formula & space group & method & average phonon frequency of the Cr atoms [cm^-1] & average phonon frequency of the H atoms [cm^-1] & average phonon frequency of the C atoms [cm^-1] & average phonon frequency of the P atoms [cm^-1] & average phonon frequency of the O atoms [cm^-1] \\
\hline
CrH2C4PO4 & Cmce & r2SCAN+rVV10 & 394 & 1279 & 759 & 313 & 458 \\